Computed values

wurtzite AlN containing 66.7 at.% gallium relative to total cations, no applied stress, one SQS realization with cell contents Ga₃₂Al₁₆N₄₈, uniformly poled (one domain) | HSE (remark: not checked against measurements) | piezoelectric stress coefficient e33: 0.97 C/m2 | piezoelectric stress coefficient e31: -0.47 C/m2 | piezoelectric stress coefficient e15: -0.32 C/m2 | substrate-clamped piezoelectric coefficient (e31,f): -0.71 C/m2
wurtzite GaN with Mg on 18.8% of the cation sites and compensating vacancies on 6.25% of the N sites, no applied stress, one SQS realization with cell contents Ga₃₉Mg₉N₄₅, uniformly poled (one domain) | GGA-PBEsol (remark: not checked against measurements) | piezoelectric stress coefficient e33: 0.92 C/m2 | piezoelectric stress coefficient e31: -0.42 C/m2 | piezoelectric stress coefficient e15: -0.31 C/m2 | substrate-clamped piezoelectric coefficient (e31,f): -0.68 C/m2
wurtzite-type Al₀.₆₇Sc₀.₃₃N doped with calcium on 2.08% of the cation sites and oxygen on 2.08% of the anion sites, no applied stress, one SQS realization with cell contents Al₃₁Sc₁₆CaN₄₇O, uniformly poled (one domain) | GGA-PBEsol (remark: not checked against measurements) | piezoelectric stress coefficient e33: 2.87 C/m2 | piezoelectric stress coefficient e31: -0.78 C/m2 | piezoelectric stress coefficient e15: -0.26 C/m2 | substrate-clamped piezoelectric coefficient (e31,f): -2.97 C/m2
wurtzite Al₀.₆₇Sc₀.₃₃N containing 16.7 at.% gallium relative to total cations, (0001) monodomain film, in-plane biaxial strain -3%, a single quasi-random Al₂₄Sc₁₆Ga₈N₄₈ configuration | r²SCAN (remark: not checked against measurements) | piezoelectric stress coefficient e33: 1.23 C/m2 | piezoelectric stress coefficient e31: -0.74 C/m2 | piezoelectric stress coefficient e15: -0.47 C/m2 | substrate-clamped piezoelectric coefficient (e31,f): -1.30 C/m2
wurtzite AlN with 33.3% Ca and 16.7% Ta on the cation sublattice, no applied stress, one SQS realization with cell contents Al₂₄Ca₁₆Ta₈N₄₈, uniformly poled (one domain) | r²SCAN (remark: not checked against measurements; functionals disagree widely) | piezoelectric stress coefficient e33: 1.97 C/m2
Hf₀.₅Zr₀.₅O₂ (polar orthorhombic Pca2₁) doped with Mg on 6.25% of the cation sublattice and charge-balanced by vacancies on 3.12% of O sites, ε_biax = +2%, (111) film, one Hf₁₅Zr₁₅Mg₂O₆₂ SQS, monodomain, axes: 1 long, 3 along P (P = 0 in fluorite) | r²SCAN (remark: not checked against measurements) | piezoelectric stress coefficient e33: -0.71 C/m2 | piezoelectric stress coefficient e31: -1.57 C/m2 | piezoelectric stress coefficient e32: -1.38 C/m2 | piezoelectric stress coefficient e15: -0.08 C/m2 | piezoelectric stress coefficient e24: 0.74 C/m2
polar orthorhombic (Pca21) HfO2 with Al on 3.12% of the cation sites and Nb on 3.12% of the cation sites, stress-free, one quasi-random Hf30AlNbO64 cell, single domain, axis 1 the long one and 3 along the polarization as counted from fluorite | r2SCAN+rVV10 (remark: not checked against measurements) | piezoelectric stress coefficient e33: -1.49 C/m2 | piezoelectric stress coefficient e31: -2.01 C/m2 | piezoelectric stress coefficient e32: -1.61 C/m2 | piezoelectric stress coefficient e15: -0.33 C/m2 | piezoelectric stress coefficient e24: 0.65 C/m2
wurtzite Al₀.₈₃Sc₀.₁₇N containing 16.7 at.% gallium relative to total cations, no applied stress, one SQS realization with cell contents Al₃₂Sc₈Ga₈N₄₈, uniformly poled (one domain) | r2SCAN+rVV10 (remark: not checked against measurements) | piezoelectric stress coefficient e33: 1.77 C/m2 | piezoelectric stress coefficient e31: -0.65 C/m2 | piezoelectric stress coefficient e15: -0.30 C/m2 | substrate-clamped piezoelectric coefficient (e31,f): -1.38 C/m2
wurtzite Zn0.67Mg0.33O with Li on 4.17% of the cation sites and compensating vacancies on 2.08% of the O sites, stress-free, one quasi-random Zn30Mg16Li2O47 cell, single domain | r²SCAN (remark: not checked against measurements) | piezoelectric stress coefficient e33: 1.43 C/m2 | piezoelectric stress coefficient e31: -0.60 C/m2 | piezoelectric stress coefficient e15: -0.43 C/m2 | substrate-clamped piezoelectric coefficient (e31,f): -1.39 C/m2
Pca2₁ HfO₂ with an uncompensated oxygen-vacancy concentration of 1.56% of the O sublattice, epitaxial (001) film, 0% in-plane biaxial strain, Hf₃₂O₆₃ supercell, single domain, 1 = long axis, 3 = direction of P with fluorite as reference | r2SCAN+rVV10 (remark: not checked against measurements) | piezoelectric stress coefficient e33: -1.52 C/m2 | piezoelectric stress coefficient e31: -1.49 C/m2 | piezoelectric stress coefficient e32: -1.43 C/m2 | piezoelectric stress coefficient e15: -0.22 C/m2 | piezoelectric stress coefficient e24: 0.64 C/m2
wurtzite AlN with La on 16.7% of the cation sites, with the dopants filling adjacent basal planes in turn, stress-free, Al40La8N48 cell, single domain | DFT-LDA (remark: not checked against measurements) | piezoelectric stress coefficient e33: 1.62 C/m2 | piezoelectric stress coefficient e31: -0.53 C/m2 | piezoelectric stress coefficient e15: -0.72 C/m2 | substrate-clamped piezoelectric coefficient (e31,f): -1.17 C/m2
polar orthorhombic (Pca21) ZrO2 with Al on 6.25% of the cation sites and F on 3.12% of the anion sites, stress-free, one quasi-random Zr30Al2O62F2 cell, single domain, axis 1 the long one and 3 along the polarization as counted from fluorite | GGA-PBEsol (remark: not checked against measurements) | piezoelectric stress coefficient e33: -1.67 C/m2 | piezoelectric stress coefficient e31: -2.03 C/m2 | piezoelectric stress coefficient e32: -1.82 C/m2 | piezoelectric stress coefficient e15: -0.67 C/m2 | piezoelectric stress coefficient e24: 0.77 C/m2
wurtzite AlN with 8.33% Ca and 8.33% Ti on the cation sublattice, (0001) monodomain film, in-plane biaxial strain -2%, a single quasi-random Al₄₀Ca₄Ti₄N₄₈ configuration | r2SCAN+rVV10 (remark: not checked against measurements) | piezoelectric stress coefficient e33: 1.24 C/m2 | piezoelectric stress coefficient e31: -0.64 C/m2 | piezoelectric stress coefficient e15: -0.47 C/m2 | substrate-clamped piezoelectric coefficient (e31,f): -1.07 C/m2
wurtzite AlN with 16.7% Mg and 16.7% Hf on the cation sublattice, no applied stress, one SQS realization with cell contents Al₃₂Mg₈Hf₈N₄₈, uniformly poled (one domain) | HSE (remark: not checked against measurements) | piezoelectric stress coefficient e33: 2.39 C/m2 | piezoelectric stress coefficient e31: -0.67 C/m2 | piezoelectric stress coefficient e15: -0.28 C/m2 | substrate-clamped piezoelectric coefficient (e31,f): -1.95 C/m2
HfO₂ (polar orthorhombic Pca2₁) doped with Al on 12.5% of the cation sublattice and charge-balanced by vacancies on 3.12% of O sites, fully relaxed, one Hf₂₈Al₄O₆₂ special quasirandom structure (SQS), single-domain, x_1 along the long axis and x_3 along P, with P referenced to fluorite | HSE (remark: not checked against measurements; a more distorted form of the stress-free polar phase is lower) | piezoelectric stress coefficient e33: -2.35 C/m2 | piezoelectric stress coefficient e31: -2.44 C/m2 | piezoelectric stress coefficient e32: -1.14 C/m2 | piezoelectric stress coefficient e15: -0.15 C/m2 | piezoelectric stress coefficient e24: 0.40 C/m2
ZrO₂ (polar orthorhombic Pca2₁) doped with Lu on 6.25% of the cation sublattice and charge-balanced by vacancies on 1.56% of O sites, fully relaxed, one Zr₃₀Lu₂O₆₃ special quasirandom structure (SQS), single-domain, x_1 along the long axis and x_3 along P, with P referenced to fluorite | GGA-PBEsol (remark: not checked against measurements) | piezoelectric stress coefficient e33: -1.33 C/m2 | piezoelectric stress coefficient e31: -1.17 C/m2 | piezoelectric stress coefficient e32: -1.60 C/m2 | piezoelectric stress coefficient e15: -0.18 C/m2 | piezoelectric stress coefficient e24: 0.76 C/m2
wurtzite Al₀.₆₇Sc₀.₃₃N containing 8.33 at.% yttrium relative to total cations, (0001) monodomain film, in-plane biaxial strain +1%, a single quasi-random Al₂₈Sc₁₆Y₄N₄₈ configuration | GGA-PBEsol (remark: not checked against measurements) | piezoelectric stress coefficient e33: 3.19 C/m2 | piezoelectric stress coefficient e31: -0.79 C/m2 | piezoelectric stress coefficient e15: -0.20 C/m2 | substrate-clamped piezoelectric coefficient (e31,f): -3.55 C/m2
Hf₀.₅Zr₀.₅O₂:Ce (Pca2₁, Ce on 12.5% of cation sites), ε_biax = -2%, (111) film, one Hf₁₄Zr₁₄Ce₄O₆₄ SQS, monodomain, axes: 1 long, 3 along P (P = 0 in fluorite) | r²SCAN (remark: not checked against measurements) | piezoelectric stress coefficient e33: -1.76 C/m2 | piezoelectric stress coefficient e31: -1.32 C/m2 | piezoelectric stress coefficient e32: -1.60 C/m2 | piezoelectric stress coefficient e15: -0.11 C/m2 | piezoelectric stress coefficient e24: 0.78 C/m2
polar orthorhombic (Pca21) ZrO2 with In on 6.25% of the cation sites and Nb on 6.25% of the cation sites, stress-free, one quasi-random Zr28In2Nb2O64 cell, single domain, axis 1 the long one and 3 along the polarization as counted from fluorite | r2SCAN+rVV10 (remark: not checked against measurements) | piezoelectric stress coefficient e33: -1.72 C/m2 | piezoelectric stress coefficient e31: -2.09 C/m2 | piezoelectric stress coefficient e32: -1.95 C/m2 | piezoelectric stress coefficient e15: -0.29 C/m2 | piezoelectric stress coefficient e24: 0.75 C/m2
polar orthorhombic (Pca21) ZrO2 with Al on 6.25% of the cation sites, Sc on 6.25% of the cation sites and compensating vacancies on 3.12% of the O sites, stress-free, one quasi-random Zr28Al2Sc2O62 cell, single domain, axis 1 the long one and 3 along the polarization as counted from fluorite | r2SCAN+rVV10 (remark: not checked against measurements; a more distorted form of the stress-free polar phase is lower) | piezoelectric stress coefficient e33: -2.08 C/m2 | piezoelectric stress coefficient e31: -0.17 C/m2 | piezoelectric stress coefficient e32: -1.65 C/m2 | piezoelectric stress coefficient e15: 0.05 C/m2 | piezoelectric stress coefficient e24: 0.92 C/m2
wurtzite GaN with 16.7% Mg and 16.7% Zr on the cation sublattice, (0001) monodomain film, in-plane biaxial strain +2%, a single quasi-random Ga₃₂Mg₈Zr₈N₄₈ configuration | r²SCAN (remark: not checked against measurements) | piezoelectric stress coefficient e33: 2.31 C/m2 | piezoelectric stress coefficient e31: -0.32 C/m2 | piezoelectric stress coefficient e15: -0.15 C/m2 | substrate-clamped piezoelectric coefficient (e31,f): -1.46 C/m2
wurtzite AlN with Ca on 4.17% of the cation sites and Hf on 4.17% of the cation sites, stress-free, one quasi-random Al44Ca2Hf2N48 cell, single domain | DFT-LDA (remark: not checked against measurements) | piezoelectric stress coefficient e33: 1.87 C/m2 | piezoelectric stress coefficient e31: -0.69 C/m2 | piezoelectric stress coefficient e15: -0.36 C/m2 | substrate-clamped piezoelectric coefficient (e31,f): -1.41 C/m2
wurtzite GaN with 16.7% Zn and 16.7% Ti on the cation sublattice, (0001) monodomain film, in-plane biaxial strain +2%, a single quasi-random Ga₃₂Zn₈Ti₈N₄₈ configuration | r²SCAN (remark: not checked against measurements) | piezoelectric stress coefficient e33: 1.31 C/m2 | piezoelectric stress coefficient e31: -0.16 C/m2 | piezoelectric stress coefficient e15: -0.09 C/m2 | substrate-clamped piezoelectric coefficient (e31,f): -0.64 C/m2
Ga/Ta co-substituted Pca2₁ Hf₀.₅Zr₀.₅O₂ (Ga on 3.12% of cation sites, Ta on 3.12% of cation sites), fully relaxed, one Hf₁₅Zr₁₅GaTaO₆₄ special quasirandom structure (SQS), single-domain, x_1 along the long axis and x_3 along P, with P referenced to fluorite | HSE (remark: not checked against measurements) | piezoelectric stress coefficient e33: -1.47 C/m2 | piezoelectric stress coefficient e31: -2.38 C/m2 | piezoelectric stress coefficient e32: -1.71 C/m2 | piezoelectric stress coefficient e15: -0.40 C/m2 | piezoelectric stress coefficient e24: 0.62 C/m2
polar orthorhombic (Pca21) HfO2 with Ni on 3.12% of the cation sites and compensating vacancies on 1.56% of the O sites, stress-free, one quasi-random Hf31NiO63 cell, single domain, axis 1 the long one and 3 along the polarization as counted from fluorite | HSE (remark: not checked against measurements) | piezoelectric stress coefficient e33: -1.18 C/m2 | piezoelectric stress coefficient e31: -1.72 C/m2 | piezoelectric stress coefficient e32: -1.34 C/m2 | piezoelectric stress coefficient e15: -0.30 C/m2 | piezoelectric stress coefficient e24: 0.50 C/m2
Hf₀.₅Zr₀.₅O₂ (polar orthorhombic Pca2₁) doped with Ba on 3.12% of the cation sublattice and charge-balanced by vacancies on 1.56% of O sites, fully relaxed, one Zr₁₆Hf₁₅BaO₆₃ special quasirandom structure (SQS), single-domain, x_1 along the long axis and x_3 along P, with P referenced to fluorite | HSE (remark: not checked against measurements) | piezoelectric stress coefficient e33: -1.32 C/m2 | piezoelectric stress coefficient e31: -1.95 C/m2 | piezoelectric stress coefficient e32: -1.73 C/m2 | piezoelectric stress coefficient e15: -0.35 C/m2 | piezoelectric stress coefficient e24: 0.50 C/m2
Y/Ta co-substituted Pca2₁ ZrO₂ (Y on 3.12% of cation sites, Ta on 3.12% of cation sites), fully relaxed, one Zr₃₀YTaO₆₄ special quasirandom structure (SQS), single-domain, x_1 along the long axis and x_3 along P, with P referenced to fluorite | HSE (remark: not checked against measurements) | piezoelectric stress coefficient e33: -1.44 C/m2 | piezoelectric stress coefficient e31: -2.14 C/m2 | piezoelectric stress coefficient e32: -1.80 C/m2 | piezoelectric stress coefficient e15: -0.34 C/m2 | piezoelectric stress coefficient e24: 0.66 C/m2
ZrO₂ (polar orthorhombic Pca2₁) doped with Sr on 3.12% of the cation sublattice and charge-balanced by vacancies on 1.56% of O sites, ε_biax = -3%, (001) film, one Zr₃₁SrO₆₃ SQS, monodomain, axes: 1 long, 3 along P (P = 0 in fluorite) | GGA-PBEsol (remark: not checked against measurements; functionals disagree widely) | piezoelectric stress coefficient e33: -0.64 C/m2
polar orthorhombic (Pca21) Hf0.5Zr0.5O2 with La on 6.25% of the cation sites, Ti on 3.12% of the cation sites and compensating vacancies on 1.56% of the O sites, stress-free, one quasi-random Zr15Hf14La2TiO63 cell, single domain, axis 1 the long one and 3 along the polarization as counted from fluorite | GGA-PBEsol (remark: not checked against measurements) | piezoelectric stress coefficient e33: -1.49 C/m2 | piezoelectric stress coefficient e31: -1.60 C/m2 | piezoelectric stress coefficient e32: -1.65 C/m2 | piezoelectric stress coefficient e15: -0.30 C/m2 | piezoelectric stress coefficient e24: 0.72 C/m2
wurtzite AlN with 8.33% Mg and 8.33% Ti on the cation sublattice, (0001) monodomain film, in-plane biaxial strain +1%, a single quasi-random Al₄₀Mg₄Ti₄N₄₈ configuration | r2SCAN+rVV10 (remark: not checked against measurements) | piezoelectric stress coefficient e33: 2.08 C/m2 | piezoelectric stress coefficient e31: -0.55 C/m2 | piezoelectric stress coefficient e15: -0.20 C/m2 | substrate-clamped piezoelectric coefficient (e31,f): -1.39 C/m2
w-AlN, stress-free, single domain | HSE | piezoelectric stress coefficient e33: 1.53 C/m2 | piezoelectric stress coefficient e31: -0.61 C/m2 | piezoelectric stress coefficient e15: -0.32 C/m2 | substrate-clamped piezoelectric coefficient (e31,f): -1.04 C/m2
wurtzite GaN containing 16.7 at.% scandium relative to total cations, (0001) monodomain film, in-plane biaxial strain -1%, a single quasi-random Ga₄₀Sc₈N₄₈ configuration | r²SCAN (remark: not checked against measurements) | piezoelectric stress coefficient e33: 0.92 C/m2 | piezoelectric stress coefficient e31: -0.53 C/m2 | piezoelectric stress coefficient e15: -0.33 C/m2 | substrate-clamped piezoelectric coefficient (e31,f): -0.85 C/m2